Calculated properties

CaMg<sub>5</sub>Se<sub>6</sub> (#12), neutral Mg vacancy (site 1 of 3), 36-atom cell, chemical potentials of the pure elements; PET-OMAD-S (machine-learned potential); formation energy 3.95 eV
In2Ga4Te5Se, sheet; PBEsol (remark: doubtful); ionization potential 5.09 eV
BaGa3Si (I4mm), neutral Si vacancy, 45-atom cell, from the pure elements; r2SCAN; formation energy 1.24 eV
Pd8AuIn2 (Immm), (010) surface, 10.6 Å film; r2SCAN; density of states within about 0.2 eV of the Fermi level 0.666 states/eV per atom
K3Ir2O6 (R-3), neutral Ir vacancy (site 2 of 3), 44-atom cell, from the pure elements; rSCAN (remark: doubtful: it includes the strain energy of another functional's geometry); formation energy 2.33 eV
ScNbC<sub>2</sub> (#194); vdW-DF3-opt2; computed band gap 0.00 eV
(11-20)-oriented LaPdCuGa surface (#160), slab thickness = 6.5 Å; HSE06; work function 3.42 eV
Sr<sub>2</sub>CoAuN (#123), neutral Au-on-Sr antisite, 30 atoms per supercell; HSE06; density of states within about 0.4 eV of the Fermi level 0.339 states/eV per atom
Ba<sub>2</sub>ZrFeO<sub>6</sub> (#225); PBEsol; lattice constant a 7.980 Å
Ba<sub>3</sub>SrCu<sub>2</sub>O<sub>6</sub> (#5); r2SCAN; energy of mixing from Ba2CuO3 and Sr2CuO3 in the Immm structure 14.85 meV/atom
Ti<sub>4</sub>Zr<sub>2</sub>C<sub>5</sub> (#166), neutral Ti self-interstitial, 33 atoms per supercell; MS1; density of states within about 0.4 eV of the Fermi level 0.492 states/eV per atom
PbSe<sub>2</sub> (lead diselenide) (#140), Hf at the Pb position, substitution level 1/8; r2SCAN (remark: doubtful); substitution energy -0.91 eV
(010)-oriented FeBi<sub>2</sub>SnO<sub>6</sub> surface (#14), slab thickness = 6.0 Å; PBEsol+U (remark: doubtful: it includes the strain energy of another functional's geometry); surface energy 0.90 J/m²
CrPt6In (P4/mmm), Cu substituting for Cr, 1 in 4; r2SCAN+rVV10; density of states within about 0.4 eV of the Fermi level 0.864 states/eV per atom; spin polarisation near the Fermi level 25.92 %; largest spin moment on one atom 3.081 μB
MgZr3Ti2 (P4/mmm), (110) surface, 6.4 Å film; HSE06; computed band gap 0.00 eV
BaSr<sub>4</sub>Nb<sub>4</sub>O<sub>15</sub> (#156); N12 (remark: doubtful: it includes the strain energy of another functional's geometry); formation energy -2.89 eV per atom